Ge2Sb2Te5 in Cm, No. 8, +3% biaxial strain in the (001) plane by rev-vdW-DF2 => mean in-plane stress σ_∥ (positive = tensile) 2.211 GPa